DFT results

compound; symmetry; system; method; remark; result
Mg₃Y₃AuCu₂; P31m, #157; -; r2SCAN; -; "lattice parameter a 7.471 Å; c 4.064 Å"
FrRbMnF₅; Pmmm, #47; Cl_F defect (5-fold site), 1 in 20; r2SCAN+rVV10; -; "total spin magnetic moment of the cell 0.000 μ_B; maximum local spin moment 3.398 μ_B"
BeHg₄Te₅; I-4, #82; -; PBEsol; -; heat of formation -0.17 eV per atom
RbCuO2; Cmcm; (100) surface, 4.9 Å film; vdW-DF3-opt2; doubtful: it includes the strain energy of another functional's geometry; specific surface energy 0.26 J/m²
Ga₂AlSb₃; P6₃mc, #186; V_Ga× defect (site 2 of 2), 36-atom cell, from the pure elements; PBEsol; doubtful; defect formation energy 1.98 eV
Ti₂Mo₂C₃; R-3m, #166; V_Mo× defect, 28-atom cell; r2SCAN+D3(BJ)-ATM; -; density of states within about 0.4 eV of the Fermi energy 0.359 states/eV per atom
Hf₂Zr₂Al₃; Cmmm, #65; Cᵢ× defect, 28-atom cell, from the pure elements; r2SCAN; -; defect formation energy 1.24 eV
BaAlP2O8; P-3m1; -; SevenNet-l3i5 (machine-learned potential); -; "C44 33.79 GPa; νH 0.279"
Ag₃Sn; Pm-3m, #221; Au_Ag defect, 1 in 24; PBEsol; -; ΔE_sub -0.16 eV
Zr₆ON; P312, #149; -; r2SCAN; -; volume 18.2 Å3/atom
NaHClBr(010) surface; Cm, #8; 8.8 Å film; LDA; -; E_vac − E_CBM 2.54 eV
HgSe; Pmmn; (100) surface, 6.5 Å film; HSE06; -; E_vac − E_CBM 4.60 eV